the reaction cyclo[CCHCH(O)CHCHCH]* + O* → cyclo[CCCH(O)CHCHCH]* + OH* on Mo(110) was studied in optB88-vdW//rev-vdW-DF2 (remark: not checked against measurements), where its reaction energy (each species adsorbed separately) equals 1.07 eV.
the reaction Ru(chd)(CO)2* → Ru(CO)2* + chd* on Ru(10-15) (chd: 1,3-cyclohexadiene) was studied in rev-vdW-DF2 (remark: this method puts whole depositions too far uphill), where its reaction energy (each species adsorbed separately) equals -0.26 eV.
The reaction C3H9OSi* + H* → C3H10OSi at a full inhibitor layer of (dimethylamino)trimethylsilane (bound by SiMe3(NMe2) + H* → SiC3H9* + C2H7N; 2.5 per nm²) on α-cristobalite SiO<sub>2</sub>(101) slab terminated by single silanols at a coverage of 4.9 nm⁻² (slab cell with a surface area of 1.63 nm²) was studied in HSE06-D3(BJ)//r²SCAN+rVV10 (remark: r2SCAN+rVV10 missed its lab check on layers' densities and losses), where its reaction energy (to the separated products) equals 5.39 eV.
Within optB88-vdW//rev-vdW-DF2, the reaction Al(CH3)3Cl* → Al(CH3)2Cl* + CH3* on Rh(111) (remark: this method puts whole depositions too far uphill; a pose with a barely broken bond is lower) is found to have a reaction energy (each species adsorbed separately) of -1.04 eV.